First-principles data

At the EAM (force field) level, Fe3Ni4Pd (Cmmm) shows a volume of 12 A^3/atom. According to DFT (r2SCAN), CaSn$_2$S$_5$ (P$\bar{1}$, #2) has an E$_f$ of -0.9 eV per atom. At the hybrid DFT (HSE06) level, KAgReBr$_5$Cl (P1, #1) shows a maximum spin magnetic moment on a single atom of 2.625 μB and an enthalpy of mixing ΔH$_{mix}$ from the P312 end members KAgReCl$_6$ and KAgReBr$_6$ of -0.614 meV atom⁻¹. According to DFT (PBEsol), the (001) surface of Sc2CuSe (Cmcm) (11.6 Å film) has a N(E) within ~0.2 eV of E$_F$ of 0.664 states/eV per atom. According to hybrid DFT (HSE06), the (100) surface of RbKCaH4 (I4mm) (6.6 Å film) has an E$_{vac}$ − E$_{VBM}$ of 4.6 eV. At the DFT (PBEsol) level, Ti$_2$PtAl$_3$ (P6$_3$/mmc, #194) shows a transverse elastic wave velocity in the polycrystal of 3.699 km s⁻¹ and a θ$_D$ from the mean sound velocity of 491.0 K. According to mTASK, MgYSn$_2$ (I$\bar{4}$2m, #121) has a N(E) within ~0.4 eV of E$_F$ of 0.176 states/eV per atom. According to r²SCAN+rVV10, Mo$_4$CP (I422, #97) has a N(E) within ~0.4 eV of E$_F$ of 0.637 states/eV per atom and an enthalpy of mixing ΔH$_{mix}$ from the I4/mcm end members Mo$_2$P and Mo$_2$C of 123.1 meV atom⁻¹.